Relaxed structures from a DFT study of Se on Ge's site at the 90° Shockley partial in Ge (Fd-3m)

They can include metastable forms and reference structures, such as a clean host or a free molecule. Learned potentials proposed many of the starting structures, and made any amorphous part.

The defect in the dipole's cell (Ge575Se, charge -1, net moment 1 μB), relaxed in r2SCAN:
576
Lattice="19.6782 -19.7375 0.0104 21.9969 19.7375 -0.0297 0 0 16.0607" pbc="T T T"
Ge 20.501 -16.855 0.012
Ge 22.782 -16.015 0.013
Ge 15.722 -13.582 0.009
Ge 22.693 -13.556 0.011
Ge 18.041 -12.745 0.013
Ge 24.972 -12.687 0.01
Ge 11.002 -10.314 0.014
Ge 18.017 -10.277 0.01
Ge 24.949 -10.244 0.008
Ge 20.34 -9.451 0.01
Ge 20.376 -6.989 0.012
Ge 27.276 -6.983 0.004
Ge 15.73 -6.164 0.004
Ge 22.701 -6.159 0.01
Ge 29.581 -6.185 0.029
Ge 8.613 -6.147 0.007
Ge 15.836 -3.692 0.006
Ge 22.813 -3.7 0.014
Ge 29.632 -3.743 0.047
Ge 3.83 -2.876 0.017
Ge 18.21 -2.882 0.007
Ge 25.141 -2.866 0.009
Ge 18.527 -0.428 0.014
Ge 25.446 -0.417 -0.003
Ge 1.135 0.416 0.025
Ge 20.864 0.416 -0.001
Ge 28.155 2.813 0.007
Ge 35.49 2.787 -0.004
Ge 7.671 2.921 -0.004
Ge 21.151 2.869 0.008
Ge 14.355 3.02 0.019
Ge 30.58 3.555 0.03
Ge 23.498 3.701 0.009
Ge 37.796 3.688 -0.013
Ge 16.659 3.763 0.006
Ge 30.634 6.063 0.014
Ge 16.72 6.199 0.004
Ge 23.609 6.163 0.004
Ge 32.982 6.912 -0.014
Ge 19.025 7.007 -0.001
Ge 25.95 6.974 0.007
Ge 25.981 9.443 -0.002
Ge 19.047 9.455 -0.004
Ge 14.454 10.27 0.005
Ge 21.351 10.283 -0.009
Ge 28.316 10.254 0.004
Ge 14.428 12.706 0.025
Ge 21.315 12.74 -0.017
Ge 28.291 12.734 -0.009
Ge 23.62 13.566 -0.016
Ge 23.524 16.026 -0.021
Ge 3.499 -0.412 0.079
Ge 7.95 0.451 0.072
Ge 31.928 -2.953 0.157
Ge 13.921 0.642 0.279
Ge 32.47 -0.617 0.772
Ge 11.602 0.651 1.31
Ge 34.787 -0.622 1.767
Ge 11.04 3.004 1.844
Ge 12.198 -6.086 1.943
Ge 12.235 -3.579 1.877
Ge 8.714 7.073 1.94
Ge 17.034 -16.86 2.009
Ge 19.33 -16.018 2.019
Ge 19.23 -13.56 2.016
Ge 26.122 -13.523 2.001
Ge 14.495 -12.806 2.016
Ge 21.532 -12.732 2.016
Ge 14.497 -10.307 2.01
Ge 21.501 -10.274 2.014
Ge 28.377 -10.243 1.985
Ge 16.836 -9.468 2.02
Ge 30.691 -9.491 2.004
Ge 9.836 -9.443 2.022
Ge 23.804 -9.436 2.016
Ge 30.689 -7.074 2.013
Ge 16.874 -6.987 2.024
Ge 23.834 -6.984 2.017
Ge 9.844 -6.932 2.011
Ge 19.22 -6.171 2.022
Ge 26.143 -6.162 2.01
Ge 5.036 -3.689 2.03
Ge 19.329 -3.704 2.028
Ge 26.236 -3.709 2.018
Ge 35.236 -3.015 2
Ge 21.677 -2.874 2.02
Ge 28.544 -2.899 2.05
Ge 7.357 -2.826 2.042
Ge 14.679 -2.817 1.991
Ge 21.939 -0.416 2.025
Ge 28.741 -0.43 2.008
Ge 17.493 0.42 2.044
Ge 24.293 0.418 1.995
Ge 39.364 0.414 1.953
Ge 4.262 2.888 2.014
Ge 17.717 2.877 2.017
Ge 24.638 2.868 2.02
Ge 34.153 3.51 1.996
Ge 20.038 3.705 2.017
Ge 27.025 3.666 2.025
Ge 6.506 3.772 1.982
Ge 13.269 3.901 2
Ge 34.149 6.035 1.991
Ge 27.115 6.14 2.017
Ge 20.144 6.162 2.008
Ge 13.296 6.307 2.009
Ge 29.482 6.921 2.034
Ge 15.607 7.037 2.007
Ge 22.464 6.995 2.008
Ge 29.503 9.424 2.013
Ge 15.61 9.466 2.008
Ge 22.499 9.457 2.002
Ge 17.905 10.279 2.002
Ge 24.821 10.282 2.002
Ge 17.867 12.722 1.993
Ge 24.795 12.748 1.996
Ge 20.154 13.557 1.99
Ge 27.117 13.579 1.999
Ge 20.054 16.008 1.977
Ge 22.332 16.848 1.983
Ge 22.014 19.311 1.985
Ge 32.979 -6.285 2.085
Ge 32.976 -3.866 2.134
Ge 15.177 -0.385 2.088
Ge 4.671 0.437 2.087
Ge 31.684 2.742 2.105
Ge 7.085 -0.354 2.197
Ge 31.037 0.343 2.441
Ge 11.742 -0.356 3.614
Ge 35.84 0.358 3.802
Ge 11.132 -2.765 3.912
Ge 38.225 -0.435 3.929
Ge 9.883 3.857 3.865
Ge 9.87 6.281 3.924
Ge 20.507 -16.851 4.026
Ge 22.786 -16.01 4.031
Ge 15.727 -13.585 4.017
Ge 22.687 -13.559 4.024
Ge 18.046 -12.75 4.022
Ge 24.974 -12.726 4.019
Ge 11.004 -10.308 4.026
Ge 18.02 -10.284 4.022
Ge 24.937 -10.282 4.019
Ge 20.342 -9.459 4.022
Ge 27.229 -9.463 4.001
Ge 13.333 -9.433 4.008
Ge 20.376 -6.998 4.024
Ge 27.233 -7.036 4.014
Ge 13.351 -6.927 3.986
Ge 29.542 -6.302 4.013
Ge 22.695 -6.164 4.024
Ge 8.683 -6.057 4.03
Ge 15.713 -6.133 4.03
Ge 29.566 -3.896 4.026
Ge 36.35 -3.778 4.024
Ge 15.788 -3.651 4.039
Ge 22.8 -3.707 4.024
Ge 8.672 -3.534 4.024
Ge 3.802 -2.886 4.026
Ge 18.182 -2.865 4.037
Ge 25.12 -2.88 4.022
Ge 3.473 -0.422 4.032
Ge 25.337 -0.422 4.024
Ge 1.144 0.423 4.002
Ge 27.655 0.378 4.012
Ge 35.493 2.82 3.97
Ge 14.291 2.91 3.986
Ge 21.153 2.874 4.028
Ge 7.618 3.018 4.017
Ge 16.605 3.707 4.019
Ge 23.498 3.708 4.022
Ge 37.81 3.685 3.983
Ge 16.698 6.16 4.013
Ge 23.613 6.173 4.017
Ge 32.994 6.92 4.007
Ge 19.008 6.982 4.014
Ge 25.957 6.993 4.015
Ge 12.159 7.072 4.016
Ge 19.037 9.433 4.006
Ge 12.155 9.489 4.021
Ge 25.997 9.469 4.01
Ge 14.472 10.234 4.029
Ge 21.34 10.271 4.009
Ge 28.338 10.296 4.012
Ge 14.462 12.652 4.049
Ge 21.307 12.728 4
Ge 28.337 12.793 4.004
Ge 16.728 13.519 4.013
Ge 23.609 13.556 4.001
Ge 23.506 16.013 3.992
Ge 18.915 16.846 3.988
Ge 31.801 -3.01 4.141
Ge 18.485 -0.411 4.102
Ge 14.037 0.447 4.07
Ge 20.847 0.42 4.06
Ge 28.151 2.814 4.057
Ge 30.596 3.581 4.135
Ge 30.637 6.082 4.074
Ge 8.049 0.63 4.302
Ge 31.21 -0.665 4.694
Ge 10.358 0.642 5.346
Ge 28.924 -0.641 5.818
Ge 34.959 -0.448 5.894
Ge 39.374 0.413 5.941
Ge 10.918 2.985 5.874
Ge 17.018 -16.864 6.028
Ge 19.319 -16.028 6.035
Ge 19.222 -13.568 6.035
Ge 26.119 -13.509 6.042
Ge 14.553 -12.743 6.025
Ge 21.526 -12.742 6.035
Ge 14.526 -10.265 6.014
Ge 21.49 -10.284 6.034
Ge 28.383 -10.256 6.003
Ge 23.794 -9.456 6.027
Ge 30.684 -9.461 6.035
Ge 9.836 -9.447 6.036
Ge 16.859 -9.448 6.028
Ge 16.891 -6.978 6.026
Ge 23.815 -7.008 6.032
Ge 30.683 -7.041 6.038
Ge 9.844 -6.941 6.034
Ge 19.233 -6.167 6.031
Ge 26.12 -6.202 6.023
Ge 12.192 -6.093 6.011
Ge 26.179 -3.766 6.031
Ge 5.016 -3.707 6.026
Ge 19.341 -3.706 6.033
Ge 12.222 -3.589 5.989
Ge 28.481 -3.022 6.011
Ge 21.686 -2.872 6.034
Ge 35.181 -2.924 5.999
Ge 7.318 -2.822 6.019
Ge 24.3 0.427 6.043
Ge 4.264 2.9 6.029
Ge 17.7 2.874 6.036
Ge 24.625 2.879 6.037
Ge 13.229 3.745 6.003
Ge 20.031 3.698 6.033
Ge 26.998 3.691 6.036
Ge 34.319 3.666 6.014
Ge 6.514 3.794 6.045
Ge 34.231 6.14 6.008
Ge 13.264 6.191 6.011
Ge 20.139 6.16 6.026
Ge 27.103 6.161 6.03
Ge 8.729 7.049 5.959
Ge 15.577 6.976 6.023
Ge 22.462 6.988 6.025
Ge 29.46 6.963 6.048
Ge 15.603 9.41 6.028
Ge 22.496 9.45 6.018
Ge 29.495 9.452 6.028
Ge 17.899 10.245 6.016
Ge 24.817 10.272 6.019
Ge 17.878 12.688 6.006
Ge 24.787 12.738 6.01
Ge 20.155 13.556 6.007
Ge 27.107 13.564 6.009
Ge 20.07 16.013 5.998
Ge 22.349 16.854 6.004
Ge 22.054 19.321 5.986
Ge 32.989 -6.285 6.053
Ge 32.968 -3.868 6.079
Ge 14.635 -2.816 6.074
Ge 6.801 -0.383 6.13
Ge 21.972 -0.419 6.053
Ge 4.496 0.432 6.068
Ge 17.319 0.429 6.115
Ge 31.994 2.804 6.105
Ge 14.893 -0.347 6.213
Ge 32.682 0.398 6.257
Ge 10.226 -0.388 7.624
Ge 10.852 -2.802 7.919
Ge 27.909 0.352 7.9
Ge 36.042 0.372 7.91
Ge 9.885 3.845 7.916
Ge 20.499 -16.854 8.048
Ge 22.781 -16.016 8.046
Ge 15.733 -13.568 8.041
Ge 22.692 -13.558 8.043
Ge 18.051 -12.738 8.045
Ge 24.971 -12.69 8.041
Ge 11.007 -10.302 8.045
Ge 18.021 -10.27 8.043
Ge 24.946 -10.248 8.038
Ge 13.344 -9.458 8.025
Ge 20.343 -9.449 8.042
Ge 27.248 -9.429 8.012
Ge 13.379 -6.968 8.003
Ge 20.376 -6.986 8.045
Ge 27.27 -6.99 8.028
Ge 15.734 -6.16 8.038
Ge 22.7 -6.16 8.042
Ge 29.58 -6.197 8.044
Ge 8.613 -6.145 8.04
Ge 29.619 -3.755 8.041
Ge 36.336 -3.79 7.986
Ge 8.528 -3.668 8.029
Ge 15.838 -3.69 8.04
Ge 22.804 -3.698 8.046
Ge 18.213 -2.878 8.045
Ge 25.133 -2.873 8.036
Ge 25.499 -0.426 7.987
Ge 38.349 -0.433 7.977
Ge 28.198 2.818 8
Ge 35.528 2.81 8.018
Ge 7.668 2.92 8.028
Ge 21.151 2.869 8.044
Ge 30.62 3.578 8.049
Ge 23.497 3.701 8.048
Ge 37.826 3.703 8.021
Ge 16.656 3.764 8.041
Ge 30.648 6.084 8.033
Ge 16.718 6.2 8.039
Ge 23.607 6.163 8.037
Ge 9.861 6.268 7.97
Ge 32.999 6.928 8.016
Ge 12.159 7.045 8.013
Ge 19.023 7.007 8.034
Ge 25.948 6.976 8.041
Ge 25.98 9.445 8.031
Ge 12.155 9.468 8.021
Ge 19.047 9.455 8.031
Ge 14.468 10.228 8.031
Ge 21.349 10.285 8.025
Ge 28.313 10.262 8.038
Ge 14.456 12.649 8.037
Ge 21.316 12.742 8.019
Ge 28.289 12.74 8.023
Ge 16.728 13.509 8
Ge 23.62 13.569 8.019
Ge 23.525 16.028 8.016
Ge 18.907 16.837 7.999
Ge 31.939 -3.017 8.106
Ge 3.831 -2.875 8.051
Ge 3.496 -0.411 8.118
Ge 18.534 -0.426 8.058
Ge 1.131 0.417 8.068
Ge 20.875 0.415 8.056
Ge 7.947 0.451 8.104
Ge 14.353 3.019 8.053
Ge 13.918 0.641 8.312
Ge 32.548 -0.662 8.449
Ge 11.599 0.651 9.342
Ge 34.767 -0.618 9.738
Ge 12.235 -3.579 9.908
Ge 11.038 3.004 9.876
Ge 26.122 -13.521 10.034
Ge 14.501 -12.804 10.048
Ge 21.533 -12.731 10.049
Ge 14.501 -10.305 10.041
Ge 21.503 -10.273 10.047
Ge 28.374 -10.24 10.018
Ge 30.683 -9.479 10.04
Ge 23.806 -9.434 10.048
Ge 30.68 -7.056 10.048
Ge 23.838 -6.982 10.049
Ge 9.845 -6.932 10.043
Ge 26.148 -6.161 10.039
Ge 12.198 -6.086 9.976
Ge 26.234 -3.709 10.045
Ge 35.236 -3.007 10.009
Ge 28.547 -2.913 10.049
Ge 14.679 -2.817 10.024
Ge 28.759 -0.459 10.04
Ge 31.069 0.328 10.022
Ge 24.403 0.403 10.041
Ge 39.348 0.413 10.025
Ge 4.261 2.89 10.048
Ge 24.663 2.861 10.042
Ge 34.183 3.512 10.022
Ge 27.052 3.643 10.041
Ge 6.505 3.773 10.014
Ge 13.267 3.901 10.032
Ge 34.157 6.038 10.02
Ge 27.127 6.126 10.035
Ge 20.144 6.163 10.041
Ge 13.296 6.307 10.044
Ge 15.606 7.036 10.046
Ge 22.463 6.996 10.042
Ge 8.713 7.075 9.973
Ge 29.506 9.423 10.039
Ge 22.498 9.458 10.035
Ge 17.903 10.283 10.035
Ge 24.82 10.282 10.035
Ge 17.865 12.726 10.028
Ge 24.795 12.749 10.03
Ge 20.151 13.56 10.026
Ge 27.116 13.58 10.033
Ge 20.05 16.011 10.016
Ge 22.329 16.851 10.019
Ge 22.006 19.312 10.034
Ge 17.034 -16.86 10.054
Ge 19.33 -16.017 10.056
Ge 19.229 -13.56 10.052
Ge 16.84 -9.466 10.053
Ge 9.838 -9.443 10.055
Ge 16.879 -6.985 10.057
Ge 32.995 -6.347 10.073
Ge 19.226 -6.168 10.056
Ge 33.014 -3.946 10.067
Ge 5.035 -3.688 10.065
Ge 19.339 -3.7 10.064
Ge 21.694 -2.87 10.061
Ge 7.357 -2.826 10.075
Ge 15.175 -0.385 10.12
Ge 22.007 -0.418 10.06
Ge 4.67 0.438 10.122
Ge 17.49 0.422 10.079
Ge 31.719 2.748 10.115
Ge 17.716 2.879 10.052
Ge 20.038 3.706 10.051
Ge 29.488 6.919 10.06
Ge 15.611 9.464 10.052
Ge 7.084 -0.354 10.231
Ge 11.739 -0.357 11.644
Ge 11.131 -2.767 11.943
Se 32.145 -0.701 11.93
Ge 35.694 0.305 11.908
Ge 9.884 3.86 11.897
Ge 13.332 -9.438 12.04
Ge 27.243 -9.433 12.034
Ge 27.257 -6.997 12.049
Ge 13.351 -6.931 12.018
Ge 38.136 -0.434 11.977
Ge 1.14 0.425 12.044
Ge 35.465 2.784 12.017
Ge 14.29 2.909 12.016
Ge 7.619 3.02 12.048
Ge 23.514 3.699 12.047
Ge 37.785 3.668 12.021
Ge 23.62 6.166 12.042
Ge 9.87 6.283 11.956
Ge 32.995 6.908 12.039
Ge 19.007 6.984 12.046
Ge 25.965 6.98 12.039
Ge 12.158 7.079 12.047
Ge 19.035 9.436 12.039
Ge 26.001 9.459 12.036
Ge 21.338 10.272 12.041
Ge 28.341 10.289 12.041
Ge 21.304 12.73 12.034
Ge 28.338 12.787 12.034
Ge 16.717 13.531 12.042
Ge 23.607 13.556 12.033
Ge 23.501 16.013 12.027
Ge 18.896 16.856 12.02
Ge 20.509 -16.848 12.063
Ge 22.788 -16.004 12.064
Ge 15.715 -13.599 12.053
Ge 22.692 -13.551 12.057
Ge 18.037 -12.756 12.057
Ge 24.98 -12.712 12.052
Ge 11.006 -10.316 12.057
Ge 18.02 -10.288 12.055
Ge 24.949 -10.264 12.051
Ge 20.343 -9.458 12.055
Ge 20.387 -6.994 12.057
Ge 22.71 -6.155 12.058
Ge 29.564 -6.221 12.054
Ge 8.683 -6.06 12.061
Ge 15.713 -6.134 12.061
Ge 29.559 -3.787 12.08
Ge 36.328 -3.764 12.059
Ge 15.791 -3.651 12.07
Ge 22.833 -3.697 12.062
Ge 8.671 -3.537 12.054
Ge 31.873 -3.118 12.052
Ge 3.799 -2.885 12.06
Ge 18.186 -2.865 12.068
Ge 25.166 -2.864 12.069
Ge 3.47 -0.421 12.068
Ge 18.5 -0.411 12.125
Ge 25.496 -0.418 12.081
Ge 14.033 0.446 12.099
Ge 20.873 0.415 12.079
Ge 28.173 2.813 12.082
Ge 21.165 2.871 12.053
Ge 16.603 3.711 12.053
Ge 30.646 6.065 12.088
Ge 16.697 6.164 12.051
Ge 12.151 9.498 12.053
Ge 14.465 10.252 12.068
Ge 14.447 12.674 12.091
Ge 27.884 0.356 12.169
Ge 30.592 3.561 12.156
Ge 8.053 0.631 12.333
Ge 10.36 0.644 13.377
Ge 10.92 2.986 13.904
Ge 14.513 -10.29 14.045
Ge 28.385 -10.247 14.034
Ge 12.191 -6.097 14.041
Ge 12.221 -3.592 14.018
Ge 35.19 -2.887 14.046
Ge 7.318 -2.823 14.049
Ge 34.645 -0.463 14.007
Ge 39.332 0.401 13.974
Ge 13.23 3.747 14.032
Ge 34.194 6.078 14.044
Ge 13.265 6.193 14.038
Ge 8.73 7.057 13.989
Ge 22.498 9.447 14.045
Ge 17.895 10.251 14.045
Ge 24.821 10.266 14.045
Ge 17.867 12.694 14.036
Ge 24.789 12.733 14.037
Ge 20.147 13.558 14.037
Ge 27.108 13.56 14.038
Ge 20.053 16.016 14.03
Ge 22.335 16.853 14.034
Ge 22.027 19.32 14.015
Ge 17.006 -16.871 14.061
Ge 19.31 -16.03 14.067
Ge 19.221 -13.568 14.066
Ge 26.122 -13.504 14.072
Ge 14.521 -12.777 14.058
Ge 21.527 -12.734 14.065
Ge 21.501 -10.274 14.064
Ge 9.836 -9.455 14.066
Ge 16.848 -9.461 14.058
Ge 23.807 -9.433 14.059
Ge 30.682 -9.443 14.063
Ge 16.888 -6.988 14.056
Ge 23.847 -6.978 14.065
Ge 30.674 -7.019 14.076
Ge 9.843 -6.947 14.064
Ge 19.232 -6.171 14.06
Ge 32.963 -6.223 14.089
Ge 26.159 -6.144 14.062
Ge 32.966 -3.786 14.146
Ge 5.016 -3.71 14.055
Ge 19.348 -3.708 14.06
Ge 26.277 -3.692 14.076
Ge 21.697 -2.872 14.063
Ge 14.633 -2.817 14.103
Ge 28.587 -2.835 14.101
Ge 21.997 -0.419 14.069
Ge 29.246 -0.443 14.119
Ge 4.503 0.434 14.096
Ge 17.32 0.427 14.134
Ge 24.336 0.417 14.058
Ge 31.883 2.706 14.136
Ge 4.268 2.902 14.059
Ge 17.704 2.871 14.063
Ge 24.637 2.872 14.063
Ge 34.238 3.581 14.052
Ge 20.035 3.697 14.056
Ge 27.008 3.684 14.069
Ge 6.518 3.798 14.075
Ge 20.142 6.159 14.053
Ge 27.107 6.152 14.057
Ge 29.467 6.943 14.074
Ge 15.573 6.991 14.058
Ge 22.466 6.984 14.051
Ge 15.594 9.43 14.068
Ge 29.497 9.435 14.055
Ge 6.805 -0.383 14.158
Ge 14.893 -0.348 14.239
Ge 32.084 0.204 14.485
Ge 10.229 -0.389 15.654
Ge 10.852 -2.803 15.948
Ge 35.949 0.346 15.919
Ge 9.887 3.847 15.945
Ge 27.249 -9.423 16.044
Ge 13.376 -6.975 16.032
Ge 36.321 -3.796 16.027
Ge 38.282 -0.438 15.999
Ge 27.822 0.36 15.972
Ge 9.863 6.27 15.998
Ge 12.161 7.046 16.038
Ge 12.156 9.469 16.043
Ge 16.72 13.51 16.034
Ge 18.89 16.838 16.033
Ge 13.338 -9.466 16.054
Ge 8.529 -3.669 16.058
